LAK on r²SCAN geometries gives a Zn atom (bonded to 4 O at 1.93 to 2.10 Å) in indium zinc oxide (amorphous, 1 In per 2 Zn) (defect-free, melt-quenched sample 3) (remark: such values missed their lab check; a learned potential made the glass) a ⁶⁷Zn quadrupolar coupling constant C_Q of 43.7 MHz.